1. gaseous dmap, name: 1-dimethylamino-2-propoxyl radical: PBE0-D3(BJ)//ωB97X-D3(BJ) (remark: not checked against measurements) IP_ad (cation rearranges during geometry optimization) 4.46 eV